Simulation summary

amorphous HfO2 surface with an OH density of 6.7 nm⁻², reaction [C8H17S]* + Hf(NMe2)4 → NMe2* + [C8H17S]Hf(NMe2)3 (Hf(NMe2)4 = tetrakis(dimethylamido)hafnium) at a full inhibitor layer of 1-octanethiol (bound by OctSH + OH* → C8H17S* + H2O; 4.2 per nm²), at a gas pressure of 10 Pa, in a 1.19 nm² simulation cell / transition-state theory on optB88-vdW//r²SCAN+rVV10 (remark: not checked against measurements; a higher saddle may lie on the way; from a constrained structure, not a true saddle; one patch of a glass that a learned potential made; the separated products may be too high; with estimated vibrations) / log10 of the net rate per site in s⁻¹, ignoring competing reactions (150 °C) -34.3 / log10 of the net rate per site in s⁻¹, ignoring competing reactions (250 °C) -29.2 / log10 of the net rate per site in s⁻¹, ignoring competing reactions (350 °C) -25.8